DFT results

rev-vdW-DF2 run on Ti(HI)NI adsorbed on N/Ti-terminated TiN(100) finished: intra-adsorbate Ti–N bond length = 1.73 Å
RPBE on rescaled rev-vdW-DF2 geometries run on N in place of one Nb atom 4.6 Å below the Nb(110) surface, N relaxes off the site (remark: the same calculation in rev-vdW-DF2 missed its lab check on pure metals) finished: substitutional impurity formation energy (μ_N set by gaseous NH3 minus 3/2 H2, μ_Nb by bulk solid Nb) = 1.11 eV
transition-state theory on optB88-vdW//r2SCAN+rVV10 run on clean W(110) surface, reaction C6H18NSi2* + H2O → SiMe3(NHSiMe3) + OH* at a full inhibitor layer of hexamethyldisilazane (bound by SiMe3(NHSiMe3) → Si2C6H18N* + ½ H2; 2.0 per nm²), 1.48 nm² surface unit cell, gas-phase pressure of 10 Pa (remark: r2SCAN+rVV10 missed its lab check on layers' densities and losses; a higher saddle may lie on the way; includes a rearrangement of the surface; some of the layer's molecules broke further as it was packed) finished: Arrhenius activation energy of the surface reaction starting from the adsorbed state at 250 °C = 0.61 eV, log10 of the rate constant from the adsorbed state in s⁻¹ at 250 °C = 9.5
transition-state theory on optB88-vdW//r2SCAN+rVV10 run on methylated amorphous SiO2 (a model of SiOCH), with 2.8 Si-CH3 and 1.4 OH per nm², reaction O-H* + RuCpEt(CO)2 → O-Ru(C5H5)(CO)2* + C2H6 (RuCpEt(CO)2 = dicarbonyl(cyclopentadienyl)(ethyl)ruthenium) at a full inhibitor layer of bis(dimethylamino)dimethylsilane (bound by SiMe2(NMe2)2 + H* → SiC4H12N* + C2H7N; 0.7 per nm²), 1.45 nm² cell, gas at 10 Pa (remark: not checked against measurements; an unconfirmed saddle; one patch of a glass that a learned potential made; the separated products may be too high; the slab may have a lower form; with estimated vibrations) finished: lg(r_net / s⁻¹) per site, competing pathways excluded, T = 150 °C = -16.9, lg(r_net / s⁻¹) per site, competing pathways excluded, T = 250 °C = -13.9, lg(r_net / s⁻¹) per site, competing pathways excluded, T = 350 °C = -11.9
PBE0-D3(BJ)//ωB97X-D3(BJ) run on the gas-phase dissociative electron attachment e⁻ + InMe2(OH) → InMe2 + OH⁻ (remark: not checked against measurements) finished: minimum energy thermochemically required for the reaction at 0 K = 2.25 eV
ωB97M-V//ωB97X-D3(BJ) run on the gas-phase ion-pair formation e⁻ + SiCl(OH)2 → Si(OH)2⁺ + Cl⁻ + e⁻ (remark: not checked against measurements) finished: minimum energy thermochemically required for the reaction at 0 K = 8.11 eV
DFT-PBEsol run on w-Ga0.75Sc0.25N:Y with Y at 12.5% of cation sites, cell and ions relaxed to zero stress, single Ga30Sc12Y6N48 SQS cell (remark: not checked against measurements) finished: stiffened longitudinal acoustic velocity along c = 6.51 km s⁻¹
DFT-HSE06 run on 2H-MoS2 [P6_3/mmc], platinum interstitial, each chemical potential set to the energy per atom of the pure element (remark: a lower state may be missing; a hybrid suits this metal reservoir poorly; not checked against measurements) finished: formation energy with the Fermi level at midgap = 1.63 eV, thermodynamically stable charge state at E_F = E_VBM + E_g/2 = 0.00 e, defect formation energy ΔH_D,q (q = 0, E_F = E_V) = 1.63 eV
harmonic transition-state theory on optB88-vdW//rev-vdW-DF2 run on the reaction CH3NH* → CH3* + NH* on Al/Ir-terminated IrAl(110) (remark: the same calculation in rev-vdW-DF2 missed its lab check on barriers; a lower path, on which other bonds change too, may exist) finished: log₁₀ of the forward rate constant k_f (s⁻¹) at 200 °C = -5.9, log₁₀ of the forward rate constant k_f (s⁻¹) at 300 °C = -2.4, log₁₀ of the forward rate constant k_f (s⁻¹) at 400 °C = 0.1, log10 of the reverse reaction rate per site in s⁻¹ at unit coverages and 300 °C = -5.4
RPBE//rev-vdW-DF2 run on reaction Ti(N(CH3)2)4(g) + 3 SiH3Cl(g) → TiSi2(s) + SiHCl3(g) + 4 CH3NCH2(g) + 6 H2(g) (remark: this method missed its lab check, putting depositions too far uphill) finished: reaction energy from total electronic energies = 3.89 eV, reaction free energy at 200 °C with each gas at 1 bar = -1.09 eV, reaction free energy at 300 °C with each gas at 1 bar = -1.96 eV, reaction free energy at 400 °C with each gas at 1 bar = -2.84 eV
transition-state theory on r2SCAN+rVV10 run on Cu2O(100) slab with 5.6 bridge-bonded OH per nm² (native Cu oxide model), HfCl4 adsorbed on a full inhibitor layer of ethanol (bound by EtOH + OH* → C2H5O* + H2O; 5.6 per nm²), 1.43 nm² surface unit cell, gas-phase pressure of 10 Pa (remark: not checked against measurements; with estimated vibrations) finished: log10 of the fractional coverage of physisorbed or chemisorbed intact molecules in equilibrium with the gas at 250 °C, not counting reactions = -10.0
r2SCAN+rVV10 run on Si(111), with one Cl on each top Si atom, after replacing 2.6 Cl per nm² by F, 1.15 nm² cell finished: mean Bader charge of added F bonded to 1 Si = -0.87 e, d(F-Si), mean for added F bonded to 1 Si = 1.604 Å
DFT (LDA) run on cation-codoped polar orthorhombic HfO2 containing Lu (6.25% of cation sites) and Ta (6.25% of cation sites), mechanically free, single SQS configuration Hf28Lu2Ta2O64, uniform polarization flip, spacer layers turn polar and polar layers turn into spacers (remark: the same calculation in r2SCAN+rVV10 missed its lab check; another path to the same state is lower; real films switch at far lower fields) finished: intrinsic coercive field from the maximum slope of the switching path, forward = 20.1 MV/cm, intrinsic coercive field from the maximum slope of the switching path, backward = 19.6 MV/cm
ωB97X-D3(BJ) run on gaseous NiF(acac), name: (acetylacetonato)fluoronickel finished: R_Ni–F = 1.761 Å, centre-to-ligand Ni–O distance = 1.892 Å, angle between the Ni–F and Ni–O bonds = 129 deg, O-Ni-O bond angle = 96 deg
transition-state theory on r2SCAN+rVV10 run on bare Ru(0001), reaction HfCl4 → HfCl3* + Cl* at a full inhibitor layer of aniline (bound by aniline → C6H6N* + ½ H2; 1.9 per nm²), 1.57 nm² cell, gas at 10 Pa (remark: not checked against measurements; the product can fall back, so it assumes a further step that takes 1 s; with estimated vibrations) finished: lg(r_net / s⁻¹) per site, competing pathways excluded, T = 150 °C = 3.1, lg(r_net / s⁻¹) per site, competing pathways excluded, T = 250 °C = 2.6, lg(r_net / s⁻¹) per site, competing pathways excluded, T = 350 °C = 2.3
DFT-r2SCAN run on HfSiO4 [I4_1/amd], hafnium vacancy, most favourable atomic arrangement for each defect charge (remark: not checked against measurements) finished: lowest diagonal component of the elastic dipole tensor in its principal axes, for charge state -2 and a Fermi level at the valence band edge (positive if it swells the crystal) = 2.4 eV, intermediate principal double-force moment of the defect (elastic dipole, positive = expansive), charge -2, Fermi level at the top of the valence band = 14.2 eV, P_1 in the -2 charge state for E_F = E_v (elastic dipole principal values ordered P_1 ≥ P_2 ≥ P_3, positive for dilatation of the crystal) = 15.4 eV